Calculated properties

| crystal | symmetry | theory | density of states within about 0.2 eV of the Fermi level [states/eV per atom] |
|---|---|---|---|
| Ag3Ge | P63/mmc, #194 | WC | 0.284 |